Computed values

* MoNb2S6, two-dimensional crystal: r²SCAN E_form -1.11 eV per atom
* Ta4NbMo5 (space group P4/mmm), (110) surface, 4.5 Å film: r²SCAN (remark: doubtful) DOS within ~0.2 eV of EF 1.344 states/eV per atom
* TaSiP (space group P4/nmm), (100) surface, 10.2 Å film: PBEsol electron work function 4.65 eV
* SnNi (space group P6/mmm), (10-10)-oriented surface, t_film = 10.6 Å: HSE06 calculated electronic band gap 0.00 eV